Calculated properties

CsBSe3 [P2_1/c] (uniaxially strained by -3% along [010]) was studied in GGA-PBEsol, where its first-shell Cs bond distance (max.) equals 4.030 Å and its mean ε_trans equals 1.053 %.